Formula; Symmetry; Functional; Remark; Result
YTaFe4; #216; r²SCAN; metallic, and in good metals electrons carry most of the heat; "bulk modulus divided by modulus of rigidity 1.78; speed of longitudinal sound waves 5.01 km/s; vt 2.84 km/s; vm 3.16 km/s; Debye temperature 381 K; theoretical minimum κL 0.98 W/m-K"
NbCo4Zn; F-43m; r²SCAN; -; volume 12 Å^3/atom
Sc4SnCBi; Cmcm; r²SCAN; -; density of states at the Fermi energy including spin-orbit interaction 0.71 per eV per atom
PdPt2Sn4; #12; r²SCAN; -; volume 22 Å^3/atom
NiTeF2; #166; r2SCAN+U+rVV10; -; "interband ε2 at 3 eV 1.8; interband ε2 at 5 eV 0.27"
TiAlSb; #139; r²SCAN; -; "shortest Al–Sb distance 2.73 angstrom; shortest Ti–Al distance 2.79 angstrom"
Ca2Ir2InGa3; #8; r²SCAN; -; "bandwidth of hyperbolic dispersion 0.00 eV; mean imaginary dielectric constant ε₂ due to interband transitions at wavelengths of 800 to 2500 nm 26"
LaMg3Ir; #11; r²SCAN; -; density of states at the Fermi level 0.50 per eV per atom